Computed values

| Formula | Symmetry | System | Functional | Remark | Result |
|---|---|---|---|---|---|
| CuSnPTe | R3m | - | MS-PBEl | - | density of states within about 0.2 eV of the Fermi level 0.226 states/eV per atom; mean Fermi velocity 4.233 10⁵ m/s |
| MgAs$_2$P$_2$ | P2$_1$/c | - | PBEsol+D3 | - | highest zone-centre vibration of the computed cell 419.6 cm⁻¹; energy of mixing from MgP4 and MgAs4 in the P21/c structure 42.19 meV/atom |
| ScTiRh intermetallic | P4/nmm | - | PET-OMAD-S (machine-learned potential) | - | energy of formation -0.62 eV per atom |
| Ag$_2$Cu$_3$Al$_2$ intermetallic | C2/m | -3% uniaxial strain along [001] | HSE | - | volume 14.3 Å³ per atom |
| V$_6$AlZn intermetallic | Amm2 | - | PET-OMat-S (machine-learned potential) | without LO-TO splitting | top optical phonon 389 cm⁻¹ |
| SrCaRh$_2$Zn intermetallic | Imm2 | - | HSE | - | energy of formation -0.46 eV per atom |
| magnesium cadmium mercury telluride (MgCdHg$_2$Te$_4$) | P$\bar{4}$2m | - | GGA-PBEsol | - | computed smallest direct gap 0.281 eV |
| Nb2AlN | R-3m | - | GGA-PBEsol | - | energy of formation -0.70 eV per atom |